Cl6LaPuRb (P-31c) was studied in r2SCAN+U, where its magnetisation equals 0.21 T.